First-principles data

formula; system; theory; max. bond angle F-Hf-P [°]
gaseous HfF4(PMe3)⁺; doublet, cation of: tetrafluoro(trimethylphosphine)hafnium; ωB97X-D3(BJ); 180